Computed values

At the DFT (PBE) level, MnFeCo (#107) (remark: doubtful: the cells may be in different spin or electronic states, so their differences needn't come from the stated change) shows a volume of 10.9 Å3/atom.